{"formula": "Ba₂Mg₃AlSn₄", "sg": "#115", "xc": "r²SCAN", "d_NN(Mg–Sn) [angstrom]": 2.84, "d_NN(Al–Sn) [angstrom]": 2.90, "d_NN(Ba–Mg) [angstrom]": 3.76}
{"formula": "Y₃Ni₆Ga₂", "sg": "#229", "xc": "r²SCAN", "⟨q_Bader⟩(Y) [e]": 1.46, "⟨q_Bader⟩(Ni) [e]": -0.59, "⟨q_Bader⟩(Ga) [e]": -0.36}